Computed values

| Compound | Symmetry | Theory | Result |
|---|---|---|---|
| KInS2 | R-3m, No. 166 | r2SCAN | magnitude of CQ(In) 36.2 MHz; highest pure quadrupole resonance frequency of indium 6.04 MHz; Vzz at the S nucleus -3.48 ×10²¹ V/m²; S-site field-gradient asymmetry parameter 0.00; magnitude of CQ(S) 5.83 MHz; highest pure quadrupole resonance frequency of sulfur 2.92 MHz |
| Sr2Pd4Ge3As | P-4m2 | r2SCAN | magnitude of CQ(As) 85.2 MHz; highest pure quadrupole resonance frequency of arsenic 42.6 MHz |
| Hf2NbGe6 | C222, No. 21 | r2SCAN | magnitude of CQ(Nb) 21.3 MHz; highest pure quadrupole resonance frequency of niobium 3.55 MHz |
| SrPdAgIn | R3m | r2SCAN | magnitude of CQ(Pd) 140 MHz; highest pure quadrupole resonance frequency of palladium 42.1 MHz; Vzz at the Ag nucleus 12.5 ×10²¹ V/m²; Ag-site field-gradient asymmetry parameter 0.00; Vzz at the In nucleus 19.4 ×10²¹ V/m²; In-site field-gradient asymmetry parameter 0.00 |
| BaNi2As2 | C2/c, No. 15 | r2SCAN | magnitude of CQ(Ni) 10.8 MHz; highest pure quadrupole resonance frequency of nickel 6.18 MHz; Vzz at the As nucleus 6.60 ×10²¹ V/m²; As-site field-gradient asymmetry parameter 0.67; magnitude of CQ(As) 49.6 MHz; highest pure quadrupole resonance frequency of arsenic 26.6 MHz |
| RbKNaH3 | P2_1/m, No. 11 | r2SCAN | magnitude of CQ(K) 1.42 MHz; highest pure quadrupole resonance frequency of potassium 0.710 MHz; Vzz at the Na nucleus -0.25 ×10²¹ V/m²; Na-site field-gradient asymmetry parameter 0.37; magnitude of CQ(Na) 0.629 MHz; highest pure quadrupole resonance frequency of sodium 0.322 MHz |
| Cs3HIBr | P2_1/m, No. 11 | r²SCAN+rVV10 | magnitude of CQ(I) 24.6 MHz; highest pure quadrupole resonance frequency of iodine 6.61 MHz; Vzz at the Br nucleus -0.97 ×10²¹ V/m²; Br-site field-gradient asymmetry parameter 0.66; magnitude of CQ(Br) 7.27 MHz; highest pure quadrupole resonance frequency of bromine 3.89 MHz |
| Sc4BiSbSe2 | P2/m, No. 10 | r2SCAN | magnitude of CQ(Sb) 8.99 MHz; highest pure quadrupole resonance frequency of antimony 2.63 MHz |
| Mn2Ni2IrPtAl2 | P-4m2, No. 115 | r2SCAN | magnitude of CQ(Al) 1.89 MHz; highest pure quadrupole resonance frequency of aluminum 0.513 MHz |
| Rb2LiNd(BO3)2 | Pbcm, No. 57 | r2SCAN | magnitude of CQ(Li) 0.095 MHz; highest pure quadrupole resonance frequency of lithium 0.048 MHz |
| strontium scandate (SrSc2O4) | Cmcm, No. 63 | r2SCAN | magnitude of CQ(Sc) 20.1 MHz; highest pure quadrupole resonance frequency of scandium 4.07 MHz |
| Cs2Al2ZrMo6O24 | P-1, No. 2 | r2SCAN | magnitude of CQ(Zr) 6.63 MHz; highest pure quadrupole resonance frequency of zirconium 1.96 MHz |